## Ga2AlAs2Sb (Cm, monoclinic), -0.75% uniaxial deformation along [001]
DFT-PBE results
volume: 25.5 Å³/atom

## La2FeTiO6 (P4/mmm, tetragonal), under 1.5 GPa
DFT-PBE results
change in volume: -0.932 %

## In2SeS, sheet, -1.2% biaxial strain in its plane
HSE06@PBE results
computed band gap: 2.58 eV

## ScInAl2N4 (Pm, monoclinic), +1.2% uniaxial deformation along [010]
DFT-PBE results
volume: 12.8 Å³/atom

## WAl4 (I4/m, tetragonal), -1.2% (100) biaxial strain
DFT-PBE results
remark: doubtful: the cells may differ in a second way, such as a distortion that only some of them made, so their differences needn't come from the stated change
volume: 15.4 Å³/atom

## NaLi2CuTiSe4 (P-42m, tetragonal), under 1 GPa
DFT-HSE06 results
computed band gap: 2.57 eV

## InCuO (Cmme)
DFT-PBEsol results
remark: doubtful
volume: 16.7 Å³/atom

## ordered Zr0.5Ti0.5H (Pm, monoclinic), +0.75% (001) biaxial strain
DFT-PBE results
lattice constant a: 5.765 Å
lattice constant b: 3.147 Å
lattice constant c: 7.772 Å
density: 5.005 g/cm³
mean distance to the nearest neighbour: 1.929 Å
shortest distance from Zr to its first shell of neighbours: 2.016 Å

## RbCuInN2 (P-4m2, tetragonal)
PET-OMat-S (machine-learned potential) results
remark: without LO-TO splitting
highest zone-center phonon frequency: 516 cm-1

## SrIn2Se4 (Cccm)
rSCAN results
mean electron effective mass: 0.23 m_e

## PtNi3Al4 (R3, rhombohedral)
WC results
density of states within about 0.2 eV of the Fermi level: 0.271 states/eV per atom

## PbSnO2, isolated sheet, under an in-plane biaxial strain of +0.8%
DFT-PBE results
mean distance to the nearest neighbour: 2.226 Å
height between the outermost atoms: 2.435 Å
shortest distance from Pb to its first shell of neighbours: 2.354 Å
longest distance from Pb to its first shell of neighbours: 2.379 Å

## ordered MgS0.8Te0.2 (R3m, rhombohedral)
DFT-PBEsol results
hole mass (harmonic mean over directions): 0.434 m_e

## SnGe4STe4 (R3m, rhombohedral)
DFT-r2SCAN results
mean electron effective mass: 0.23 m_e

## Au5CuSn6 (P-3m1, trigonal), -0.8% (0001) biaxial strain
DFT-r2SCAN results
volume: 22.0 Å³/atom

## MgSn3O4 (P4mm, tetragonal)
vdW-DF-cx results
hole mass (harmonic mean over directions): 1.048 m_e